Calculations on CH3CH2I(ads) on Rh(111) with an initial acetylacetonate coverage of 1.9 per nm² (1.57 nm² cell, acac: acetylacetonate) with r2SCAN+rVV10//rev-vdW-DF2 (remark: the same calculation in rev-vdW-DF2 missed its lab check on clean surfaces; the slab's lower magnetic state isn't used; the clean surface's cell may differ in width) yield an E_ads − E_ads(clean surface), positive if weaker of 0.22 eV.
Calculations on HCHO on Cp-precovered Ru(0001) (1.9 Cp/nm²) (1.59 nm² cell) with r2SCAN+rVV10//rev-vdW-DF2 (remark: the same calculation in rev-vdW-DF2 missed its lab check on clean surfaces; the clean surface's cell may differ in width) yield an E_ads − E_ads(clean surface), positive if weaker of -0.11 eV.
Calculations on SiH(CH3)3 adsorbed on Mo(110) precovered with 2.3 acac per nm² (1.75 nm² cell, acac: acetylacetonate) with optB88-vdW//rev-vdW-DF2 (remark: the same calculation in rev-vdW-DF2 missed its lab check on clean surfaces; an adsorbed state may be short-lived; it may split as it lands; the layer has a lower arrangement that the search missed; the clean surface's cell may differ in width) yield an E_ads − E_ads(clean surface), positive if weaker of -0.11 eV.
Calculations on CH3CH(CH3)OH(ads) on Ir(111) with an initial EtCp coverage of 1.9 per nm² (1.61 nm² cell) with RPBE//rev-vdW-DF2 (remark: the same calculation in rev-vdW-DF2 missed its lab check on clean surfaces; the clean surface's cell may differ in width; it binds differently on the clean surface) yield an E_ads − E_ads(clean surface), positive if weaker of 0.03 eV.
Calculations on AlH3(N(CH3)3) adsorbed on Al/Sc-terminated Al3Sc(111) precovered with 2.5 (MeCp) per nm² (2.03 nm² cell) with r2SCAN+rVV10//rev-vdW-DF2 (remark: the same calculation in rev-vdW-DF2 missed its lab check on clean surfaces; the surface itself rearranges; the layer rearranges into a higher form than its reference, and a lower one may exist; it may split as it lands; an adsorbed state may be short-lived; may include a further rebuilding of the surface; the clean surface's cell may differ in width; it binds differently on the clean surface) yield an E_ads − E_ads(clean surface), positive if weaker of 0.69 eV.